Computed values

Ca<sub>3</sub>GeN<sub>3</sub> (R-3, no. 148), holes
functional: r2SCAN with spin–orbit coupling
remark: The undoped crystal's own electrons and holes change the coefficient by 10 μV/K or more up to 10¹⁸ per cm³ at 600 K and up to 10¹⁹ at 900 K, and the second set's often at heavier doping and lower temperature too. Those values, of which some even have their sign reversed, hang on the gap, and on giving electrons and holes the same relaxation time. r2SCAN usually makes a gap too narrow. HSE06 gives these bands a gap of 1.26 eV
Seebeck coefficient at 600 K (doping 1e+18 per cm³): 697 μV/K
Seebeck coefficient at 600 K (doping 1e+19 per cm³): 519 μV/K
Seebeck coefficient at 600 K (doping 1e+20 per cm³): 322 μV/K
Seebeck coefficient at 600 K (doping 1e+21 per cm³): 134 μV/K

AgGa<sub>5</sub>S<sub>8</sub> (P-42m, no. 111), temperature: 600 K
functional: r²SCAN
lattice thermal conductivity within one 100 nm grain (a): 1.9 W/(m K)
lattice thermal conductivity within one 100 nm grain (b): 1.9 W/(m K)
lattice thermal conductivity within one 100 nm grain (c): 0.38 W/(m K)

orthorhombic AlBa2ScSe5 (Cmc21, #36)
functional: r2SCAN+rVV10 and r2SCAN
elastic constant (C44): 16.9 GPa
elastic constant (C55): 37.1 GPa
elastic constant (C66): 28.9 GPa

Cu2HgSiSeS3 (Cm), holes
functional: HSE06 with spin–orbit coupling
highest power factor over relaxation time (300 K): 24 ×10¹⁰ W/(m K² s)
highest power factor over relaxation time (600 K): 60 ×10¹⁰ W/(m K² s)
highest power factor over relaxation time (900 K): 84 ×10¹⁰ W/(m K² s)